First-principles data

O_i near the o-Hf0.5Zr0.5O2(100)/a-SiO2 interface, 0.4 Å into the orthorhombic Hf0.5Zr0.5O2 from interface 2, bonded to 1 Hf + 1 Si + 1 Zr at charge +2, bonded to 1 Hf + 1 Si + 1 Zr at charge -2 / HSE06 (remark: one site in one model; a metastable level; the defect moves or rebonds away from this site; this method missed its lab check; includes rebonding) / vertical -1 → 0 transition level above the valence band maximum of orthorhombic Hf0.5Zr0.5O2 0.31 eV / E_rel (q: -1 → 0, after the vertical transition) 3.05 eV / configuration-coordinate difference ΔQ between the 0 and -1 charge states 5.7 amu^½ Å